[DFT-r2SCAN] AgInSe2 (space group #166), lattice parameters set to AgBiSe2 values: avg. NN distance rNN = 2.893 Å, average distance from the In site to its 6 nearest neighbors = 2.866 Å
[r2SCAN+rVV10] C10H8I2F2N2Pt (space group P-1), at 0.5 GPa (remark: doubtful): hole effective mass (harmonic mean over directions) = 2.232 m_0
[DFT-PBEsol] CaAuGa3 (space group #107): calculated bandgap energy = 0.00 eV
[PET-OMat-S (machine-learned potential)] diamond-cubic Ge: isotropic shear modulus μ (Hill approximation) = 41.73 GPa, Young's modulus E in the Hill approximation = 100.1 GPa, elastic stiffness c11 = 95.86 GPa, elastic stiffness c12 = 35.36 GPa, elastic stiffness c44 = 51.77 GPa, VRH Poisson's ratio = 0.200; vs expt.: shear modulus 54.8 GPa, Young's modulus 130.3 GPa (cubic, 298 K), C11 126 GPa (diamond, 300 K), C12 48 GPa (cubic, single crystal, 298 K), C44 68 GPa (cubic), Poisson's ratio 0.26 (296 K)
[rVV10] CaAuSb (space group #186), +0.8% isotropic strain within the (10-10) plane: density of electronic states g(E) within roughly 0.2 eV on either side of the Fermi level = 0.097 states/eV per atom
[DFT-r2SCAN] Ga4Al3P3Sb4 (space group #160): volume per atom = 25.3 Å3/atom
[DFT (LDA)] La2NiCuSi4 (space group Amm2): density of electronic states g(E) within roughly 0.2 eV on either side of the Fermi level = 0.303 states/eV per atom
[DFT-PBEsol] TiNb6Al (space group #38): volume per atom = 17.2 Å3/atom